First-principles data

compound & symmetry & method & result \\
\hline
trigonal Sc3Pd4Al2 & P-3m1, #164 & DFT-r2SCAN & L* 73; a* value 8; b* value 8; CIELAB chroma C* 11 \\
monoclinic LaAg2F6 & C2/m, #12 & DFT-r2SCAN & avg. spin mag. moment per Ag (own + induced) 0.50 μB \\